Simulation summary

Calculations on ThIr2 [Fd-3m] with r²SCAN yield a density of states at the Fermi level of 1.04 per eV per atom. With r²SCAN, we obtain for rhombohedral Sc4IrZn2Al [R-3m, #166] a density of states at the Fermi level of 0.53 per eV per atom. Calculations on orthorhombic Y4Pt3Cu [Pmm2, #25] with r²SCAN yield a density of states at the Fermi level of 0.64 per eV per atom. With r²SCAN, we obtain for LaPdAs2 [Cmcm] a density of states at the Fermi level of 0.40 per eV per atom. Calculations on cubic MgRhCu2 [F-43m, #216] with r²SCAN yield a density of states at the Fermi level of 0.23 per eV per atom. With r²SCAN, we obtain for cubic Mg12PdCu6 [Im-3, #204] a density of states at the Fermi level of 0.26 per eV per atom. Calculations on La3Ru2 [R-3c] with r²SCAN yield a density of states at the Fermi level of 0.44 per eV per atom. With r²SCAN, we obtain for BiCoSe2 [R-3m] a density of states at the Fermi level of 0.16 per eV per atom. Calculations on hexagonal La3ZnAl3Ge2 [P-62m, #189] with r²SCAN yield a density of states at the Fermi level of 0.32 per eV per atom. With r²SCAN, we obtain for SrPtSn2Si [I4mm] a density of states at the Fermi level of 0.27 per eV per atom. With r²SCAN, we obtain for orthorhombic Zr3Pd4P4 [Immm, #71] a density of states at the Fermi level of 0.28 per eV per atom. Calculations on cubic UIn3 [Pm-3m, #221] with r²SCAN yield a density of states at the Fermi level of 0.46 per eV per atom. Calculations on cubic Y3BBi [Pm-3m, #221] with r²SCAN+rVV10 yield a density of states at the Fermi level of 0.53 per eV per atom. With r²SCAN, we obtain for monoclinic Cu11Ga9 [P2/m, #10] a density of states at the Fermi level of 0.21 per eV per atom. With r²SCAN, we obtain for orthorhombic Ba2Pd2Al [Fdd2, #43] a density of states at the Fermi level of 0.64 per eV per atom. Calculations on monoclinic La4IrPSe2 [P2/m, #10] with r²SCAN+rVV10 yield a density of states at the Fermi level of 0.77 per eV per atom.